Computed values

## WMoO6 in Pmma
GGA-PBE results
remark: doubtful: the gap is so narrow that the bands may be inverted
hole effective mass (harmonic mean over directions): 1.672 m₀

## ordered Ga0.5In0.5N in R-3m, -3.6% biaxial strain parallel to (0001)
GGA-PBEsol results
unit-cell edge length a: 3.025 angstrom
c lattice constant: 15.72 angstrom
crystal density: 8.499 g cm⁻³
mean nearest-neighbor separation: 2.146 angstrom
minimum first-shell distance around In: 2.265 angstrom
longest In bond length in the first coordination shell: 2.265 angstrom